DFT results

Crystal  System  Theory  Remark  Ga 2p XPS binding energy shift vs. the mean over Ga atoms in the defect-free film [eV]
amorphous InGaZnO$_{4}$ quenched at 270 K/ps  Ga atom (neighbours O at 1.80, 1.81 and 1.84 Å; H at 1.70 Å; nearest metal Zn at 3.02 Å; 1.7 Å from the defect) at an O vacancy holding one H (charge -1; as H on metal; the missing O was bonded to 1 In, 1 Ga and 2 Zn; nearest metals Ga at 1.9 Å, Zn at 2.1 Å, In at 2.3 Å, Ga at 2.4 Å and Zn at 2.5 Å)  r2SCAN ΔSCF  not checked against measurements; a learned potential made the glass; metals trap two of the electrons, and in HSE06 such forms are almost never as stable as charge +1; without the cell's charged background, about 0.2 eV higher per unit of positive charge  -0.16